Q: What does PET-OMAD-S (machine-learned potential) give for C2 Mo1 N1 Zr2 (P-3m1)?
A: The lowest optical-branch frequency at the BZ center (negative for an imaginary mode) is 149.2 cm⁻¹.

Q: What does r²SCAN give for C2 Mg1 Mn1 O6 (R-3)?
A: The lowest optical-branch frequency at the BZ center (negative for an imaginary mode) is 177.6 cm⁻¹.

Task: estimate the WC result for S5 Sr4 Zn1 (I4/mmm).
Answer: formation energy from the elements -1.9 eV atom⁻¹

Task: estimate the PET-OMAD-S (machine-learned potential) result for C1 Hf1 W1 (P31m) (remark: without LO-TO splitting).
Answer: highest phonon wavenumber at q = 0 (without LO–TO splitting) 668 cm⁻¹

Q: What does r²SCAN give for ordered In0.4Al0.6As (I-4m2)?
A: The formation energy from the elements is -0.5 eV atom⁻¹.

Q: What does GGA-PBEsol give for Hg2 In3 Li3 Te8 (P-4)?
A: The lowest optical-branch frequency at the BZ center (negative for an imaginary mode) is 21.10 cm⁻¹.

Task: estimate the GGA-PBEsol result for LiVTe2 (P63/mmc).
Answer: atomic volume 21 Å3/atom

Task: estimate the GW (G0W0@HSE06) result for Ga1 K2 Se6 Tl1 (Cm).
Answer: calculated VBM–CBM gap 0.8 eV

Task: estimate the GGA-PBEsol result for Be3 Se4 Zn1 (P-43m) (at 5 GPa).
Answer: lowest optical-branch frequency at the BZ center (negative for an imaginary mode) 96.71 cm⁻¹

Q: What does GGA-PBEsol give for N8 Ta3 W5 (C2/m)?
A: The polycrystalline transverse sound velocity is 3.538 km/s and the Debye temperature from elastic constants is 541.9 K.

Q: What does HSE give for MgZnSeS (P1) (on the lattice of MgCdSeS)?
A: The lowest optical-branch frequency at the BZ center (negative for an imaginary mode) is 62.17 cm⁻¹.

Task: estimate the r²SCAN+rVV10 result for BaCrF6 (R-3m).
Answer: spin polarisation of the electronic states near the Fermi level 100 % and largest on-site spin moment 1.781 μB

Q: What does GGA-PBEsol give for Ga1 Ir1 Mg1 Ti1 (F-43m) (-1% uniaxial strain along [111])?
A: The atomic volume is 15 Å3/atom.

Task: estimate the HSE result for Ni5 V1 (F-43m) (on the lattice of ZrNi5).
Answer: calculated VBM–CBM gap 0.0 eV

Q: What does PET-OMat-S (machine-learned potential) give for Ca6 S3 Se1 Te2 (C2)?
A: The K0 is 47 GPa.

Q: What does r²SCAN give for ordered InP0.875As0.125 (F-43m) (remark: without LO-TO splitting)?
A: The highest phonon wavenumber at q = 0 (without LO–TO splitting) is 328 cm⁻¹.